DFT results

Compound & Symmetry & Theory & E_form [eV atom⁻¹] \\
\hline
rhombohedral hafnium zirconium nitride Hf3Zr3N & R3 & PBEsol & -0.6 \\
cubic ordered Ba0.5Sr0.5ZrO3 & Fm-3m & r2SCAN & -3.6 \\